DFT results

formula & space group & case & method & ΔE vs. the undeformed cell [meV/atom] & average of the two in-plane principal stresses (tension taken as positive) [GPa] \\
\hline
HgTe & P3221 & +0.75% biaxial strain in the (0001) plane & PBE+D3 & 0.564 & 0.478 \\